First-principles data

At the DFT (PBEsol) level, MnVAsBi in P3m1 (on the lattice of MnVAsSb) shows a ⟨d_NN⟩ of 2.503 Å and a mean bond length between the Bi site and its 6 nearest neighbours of 2.698 Å.
According to rev-vdW-DF2, TlI-type tin monosulfide (uniaxially strained by +2.4% along [001], zero transverse strain) has a ⟨d_NN⟩ of 2.597 Å, a shortest bond length from S to its first coordination sphere of 2.597 Å and a maximum distance from S to its first-shell neighbors of 2.940 Å.
At the DFT (PBE) level, a 2D sheet of titanium rhenium sulfide (TiReS4) shows a ⟨d_NN⟩ of 2.392 Å, a height difference Δz between the highest and lowest atoms of 3.085 Å, a unit-cell parameter a of 3.202 Å, a unit cell dimension b of 5.642 Å and a mean bond length between the Ti site and its 6 nearest neighbours of 2.428 Å.
At the DFT (PBEsol) level, intermetallic CoAgCu in P3m1, #156 (+4.5% [11-20]/[0001] shear strain) shows a ⟨d_NN⟩ of 2.509 Å, a shortest bond length from Ag to its first coordination sphere of 2.639 Å and a maximum distance from Ag to its first-shell neighbors of 2.785 Å.
According to DFT (PBEsol), chromium molybdenum nitride (CrMo2N3) in P-3m1, #164 (fixed WMo2N3 cell) (remark: doubtful) has a ⟨d_NN⟩ of 2.145 Å and a mean bond length between the Cr site and its 6 nearest neighbours of 2.085 Å.
At the DFT (PBE) level, a 2D sheet of Bi3ScSe3Te3 shows a ⟨d_NN⟩ of 2.866 Å, a height difference Δz between the highest and lowest atoms of 7.461 Å, a unit-cell parameter a of 4.235 Å, a unit cell dimension b of 7.354 Å and a mean bond length between the Sc site and its 6 nearest neighbours of 2.909 Å.
At the DFT-LDA level, cadmium manganese telluride (CdMnTe2) in P-3m1, #164 (uniaxially strained by -3% along [0001], zero transverse strain) shows a ⟨d_NN⟩ of 2.805 Å, a shortest bond length from Te to its first coordination sphere of 2.753 Å and a maximum distance from Te to its first-shell neighbors of 2.962 Å.
At the DFT (PBE) level, β-cristobalite silica in I-42d, #122 (+1.5% (001) biaxial strain, out-of-plane dimension fixed) shows a ⟨d_NN⟩ of 1.626 Å, a shortest bond length from Si to its first coordination sphere of 1.626 Å and a maximum distance from Si to its first-shell neighbors of 1.626 Å.
At the DFT-LDA level, iron orthosilicate in I-42m, #121 (fixed Cu2SiO4 cell) shows a ⟨d_NN⟩ of 1.714 Å and a mean bond length between the Fe site and its 4 nearest neighbours of 1.924 Å.
According to DFT (PBEsol), hafnium chromium nitride (Hf5CrN6) in P4/mmm, #123 (fixed Hf5TiN6 cell) has a ⟨d_NN⟩ of 2.172 Å and a mean bond length between the Cr site and its 6 nearest neighbours of 2.202 Å.
At the DFT (PBEsol) level, PbSnO3 in P4mm (on the lattice of PbTiO3) shows a ⟨d_NN⟩ of 2.080 Å and a mean bond length between the Sn site and its 5 nearest neighbours of 1.975 Å.
According to DFT-LDA, iridium platinum nickel silicide (IrPt2NiSi4) in Pm, #6 (+3% (100) biaxial strain, out-of-plane dimension fixed) has a ⟨d_NN⟩ of 2.392 Å, a shortest bond length from Ni to its first coordination sphere of 2.380 Å and a maximum distance from Ni to its first-shell neighbors of 2.990 Å.
At the r2SCAN meta-GGA level, spinel nickel germanate (+1.5% (001) biaxial strain, out-of-plane dimension fixed) shows a ⟨d_NN⟩ of 1.875 Å, a shortest bond length from Ge to its first coordination sphere of 1.800 Å and a maximum distance from Ge to its first-shell neighbors of 1.800 Å.
According to DFT (PBEsol), a 2D sheet of vanadium niobium telluride (VNbTe4) has a ⟨d_NN⟩ of 2.721 Å, a height difference Δz between the highest and lowest atoms of 3.674 Å, a unit-cell parameter a of 3.590 Å, a unit cell dimension b of 6.179 Å and a mean bond length between the V site and its 6 nearest neighbours of 2.711 Å.
At the DFT (PBEsol) level, titanium nitride (uniaxially strained by +1.5% along [110], zero transverse strain) shows a ⟨d_NN⟩ of 2.103 Å, a shortest bond length from N to its first coordination sphere of 2.103 Å and a maximum distance from N to its first-shell neighbors of 2.119 Å.
At the DFT (PBE) level, a sheet of TiSnS4 (+2% biaxial strain in its plane) shows a ⟨d_NN⟩ of 2.500 Å, a height difference Δz between the highest and lowest atoms of 2.842 Å, a shortest bond length from Sn to its first coordination sphere of 2.565 Å and a maximum distance from Sn to its first-shell neighbors of 2.649 Å.
At the DFT (PBEsol) level, delta′-dititanium nitride (+1.5% (001) biaxial strain, out-of-plane dimension fixed) shows a ⟨d_NN⟩ of 2.029 Å, a shortest bond length from Ti to its first coordination sphere of 2.029 Å and a maximum distance from Ti to its first-shell neighbors of 2.091 Å.
At the DFT (PBE) level, ordered PtGe0.125Si0.875 in Cm, #8 (+1% (010) biaxial strain, out-of-plane dimension fixed) shows a ⟨d_NN⟩ of 2.456 Å, a shortest bond length from Ge to its first coordination sphere of 2.543 Å and a maximum distance from Ge to its first-shell neighbors of 2.962 Å.
At the DFT (PBEsol) level, intermetallic MgTiNi2Bi2 in R3m, #160 (+2% (0001) biaxial strain, out-of-plane dimension fixed) shows a ⟨d_NN⟩ of 2.582 Å, a shortest bond length from Mg to its first coordination sphere of 2.719 Å and a maximum distance from Mg to its first-shell neighbors of 3.097 Å.
According to DFT-LDA, silver copper chloride (AgCu5Cl6) in P3m1, #156 (uniaxially strained by +1.5% along [11-20], zero transverse strain) has a ⟨d_NN⟩ of 2.266 Å, a shortest bond length from Cl to its first coordination sphere of 2.231 Å and a maximum distance from Cl to its first-shell neighbors of 2.450 Å.
At the DFT (PBEsol) level, Hf4CN3 in Cmmm, #65 (uniaxially strained by +1.5% along [010], zero transverse strain) shows a ⟨d_NN⟩ of 2.258 Å, a shortest bond length from N to its first coordination sphere of 2.261 Å and a maximum distance from N to its first-shell neighbors of 2.321 Å.
According to DFT (PBE), TiV2NbO8 in Pm (+2.25% shear strain between [010] and [100]) has a ⟨d_NN⟩ of 1.861 Å.
At the DFT (PBE) level, intermetallic NbMn2Al in Fm-3m, #225 (+1% (001) biaxial strain, out-of-plane dimension fixed) shows a ⟨d_NN⟩ of 2.614 Å, a shortest bond length from Nb to its first coordination sphere of 2.614 Å and a maximum distance from Nb to its first-shell neighbors of 2.614 Å.
At the DFT (PBE) level, a 2D sheet of Sb3GaSe4Te2 (biaxial in-plane strain ε = +3%) shows a ⟨d_NN⟩ of 2.730 Å, a height difference Δz between the highest and lowest atoms of 7.556 Å, a shortest bond length from Ga to its first coordination sphere of 2.459 Å and a maximum distance from Ga to its first-shell neighbors of 3.831 Å.
At the DFT (PBEsol) level, a 2D sheet of CoClI shows a ⟨d_NN⟩ of 2.495 Å, a height difference Δz between the highest and lowest atoms of 2.817 Å, a unit-cell parameter a of 3.646 Å and a mean bond length between the Co site and its 6 nearest neighbours of 2.541 Å.
At the PBE+D3(BJ) level, BeZnSeTe in Pmm2, #25 (+3.6% (100) biaxial strain, out-of-plane dimension fixed) shows a ⟨d_NN⟩ of 2.472 Å, a shortest bond length from Se to its first coordination sphere of 2.420 Å and a maximum distance from Se to its first-shell neighbors of 2.461 Å.
According to DFT (PBEsol), a sheet of Sb2S3 has a ⟨d_NN⟩ of 2.692 Å, a height difference Δz between the highest and lowest atoms of 6.469 Å, a unit-cell parameter a of 3.855 Å and a mean first-shell distance at the S site of 2.755 Å.
According to r2SCAN meta-GGA, ordered In0.75Ga0.25P in R3m, #160 (fixed In3GaAs4 cell) has a ⟨d_NN⟩ of 2.565 Å and a mean bond length between the P site and its 4 nearest neighbours of 2.601 Å.
At the DFT (PBE) level, intermetallic Pt2In3 in P-3m1, #164 shows a ⟨d_NN⟩ of 2.763 Å, a unit-cell parameter a of 4.616 Å, a c-axis lattice parameter of 5.633 Å and a mean first-shell distance at the In site of 3.007 Å. In experiments on it, a = 4.53, c = 5.51 Å (D5_13).
According to DFT (PBEsol), ordered Ge0.9Si0.1 in R3m, #160 (-3.6% (0001) biaxial strain, out-of-plane dimension fixed) has a ⟨d_NN⟩ of 2.378 Å, a shortest bond length from Si to its first coordination sphere of 2.361 Å and a maximum distance from Si to its first-shell neighbors of 2.369 Å.
At the DFT (PBE) level, gallium bismuth oxide (GaBiO4) in P3121, #152 (+3% (0001) biaxial strain, out-of-plane dimension fixed) shows a ⟨d_NN⟩ of 1.895 Å, a shortest bond length from Bi to its first coordination sphere of 2.027 Å and a maximum distance from Bi to its first-shell neighbors of 2.040 Å.
At the r2SCAN meta-GGA level, lutetium tantalum niobium oxide (Lu2TaNbO8) in Immm, #71 (uniaxially strained by +2.4% along [001], zero transverse strain) shows a ⟨d_NN⟩ of 2.019 Å, a shortest bond length from Ta to its first coordination sphere of 1.955 Å and a maximum distance from Ta to its first-shell neighbors of 2.048 Å.